DFT results

monoclinic hafnia, nickel at an interstitial site (Ni_{i}), charge -1, spin 1/2, about C1 symmetry / DD-PBE0 on HSE06 geometries (remark: this charge is never the stable one) / net spin on all the Hf atoms 0.19 electrons / net spin on all the Ni atoms 0.63 electrons / net spin on all the O atoms 0.18 electrons